Simulation summary

## LaOs2 (P63/mmc), r2SCAN structure
r2SCAN meta-GGA results
average Fermi velocity: 3.51 ×10⁵ m/s